Computed values

a-ZrO₂ covered by crystalline RuTa, with 4.5 interfacial O atoms per nm² | r²SCAN with HSE06 band edges (remark: a learned potential made the glass; doubtful) | hole barrier 3.753 eV
a-Al₂O₃ covered by crystalline CuOs, with 7 interfacial O atoms per nm² | r²SCAN with HSE06 band edges (remark: a learned potential made the glass; doubtful) | hole barrier 2.451 eV
a-Al₂O₃ covered by Cu₃Ta | r²SCAN with HSE06 band edges (remark: a learned potential made the glass; doubtful) | hole barrier 4.349 eV
a-HfO₂ covered by Al₃Pt | r²SCAN with HSE06 band edges (remark: a learned potential made the glass; doubtful) | hole barrier 4.401 eV
a-HfO₂ covered by crystalline Cr₃Hf, with 2 interfacial O atoms per nm² | r²SCAN with HSE06 band edges (remark: a learned potential made the glass; doubtful) | hole barrier 4.224 eV
a-Al₂O₃ covered by Cr₃Pt | r²SCAN with HSE06 band edges (remark: a learned potential made the glass; doubtful) | hole barrier 4.152 eV
a-ZrO₂ covered by largely disordered BaZr | r²SCAN with HSE06 band edges (remark: a learned potential made the glass; doubtful) | hole barrier 4.388 eV
Nb₃Pt (111) [Pm-3n] contact on Bi₂Se₃ (0001) [R-3m] | r²SCAN+rVV10 with HSE06 band edges (remark: this method failed a lab check: a barrier's change between two metals on one substrate) | hole barrier 0.17 eV
GaN channel with an a-In₀.₈Y₀.₂O₁.₅ dielectric | r²SCAN with hybrid band edges (remark: a learned potential made the glass) | hole barrier 1.35 eV
amorphous Hf2Sc2O7 on 4H-SiC | r²SCAN with hybrid band edges (remark: a learned potential made the glass) | hole barrier 2.083 eV
4H-SiC channel with an a-Al₀.₇Sc₀.₃O₁.₅ dielectric | r²SCAN with hybrid band edges (remark: a learned potential made the glass) | hole barrier 2.485 eV
GaN channel with an a-Be₀.₆Ti₀.₄O₁.₄ dielectric | r²SCAN with hybrid band edges (remark: a learned potential made the glass) | hole barrier 1.203 eV
GaN channel with an a-Y₀.₉Ca₀.₁O₁.₄₅ dielectric | r²SCAN with hybrid band edges (remark: a learned potential made the glass) | hole barrier 0.98 eV
a-HfO₂ covered by largely disordered LaRu, with 7 interfacial O atoms per nm² | r²SCAN with HSE06 band edges (remark: a learned potential made the glass; doubtful) | hole barrier 4.592 eV
GaN channel with an a-Ba₀.₈Ti₀.₂O₁.₂ dielectric | r²SCAN with hybrid band edges (remark: a learned potential made the glass) | hole barrier 0.214 eV
a-ZrO₂ covered by largely disordered Zn₃W, with 2 interfacial O atoms per nm² | r²SCAN with HSE06 band edges (remark: a learned potential made the glass; doubtful) | hole barrier 3.921 eV
a-Al₂O₃ covered by crystalline Zr₃MoN₄ | r²SCAN with HSE06 band edges (remark: a learned potential made the glass; doubtful) | hole barrier 5.21 eV
GaN channel with an a-Y₀.₉Ti₀.₁O₁.₅₅ dielectric | r²SCAN with hybrid band edges (remark: a learned potential made the glass) | hole barrier 0.994 eV
a-ZrO₂ covered by largely disordered Zr₃Y, with 2 interfacial O atoms per nm² | r²SCAN with HSE06 band edges (remark: a learned potential made the glass; doubtful) | hole barrier 4.401 eV
a-HfO₂ covered by crystalline Zr₃YC₄, with 2 interfacial O atoms per nm² | r²SCAN with HSE06 band edges (remark: a learned potential made the glass; doubtful) | hole barrier 4.456 eV
a-HfO₂ covered by Nb₃Mn | r²SCAN with HSE06 band edges (remark: a learned potential made the glass; doubtful) | hole barrier 4.09 eV
crystalline Pt3Hf on amorphous HfSiO4 with 7 O/nm² between them | r²SCAN with HSE06 band edges (remark: a learned potential made the glass; doubtful) | hole barrier 3.116 eV
crystalline MoNi on amorphous ZrO2 with 7 O/nm² between them | r²SCAN with HSE06 band edges (remark: a learned potential made the glass; doubtful) | hole barrier 3.234 eV
a-ZrO₂ covered by crystalline Os₃Cu, with 7 interfacial O atoms per nm² | r²SCAN with HSE06 band edges (remark: a learned potential made the glass; doubtful) | hole barrier 2.461 eV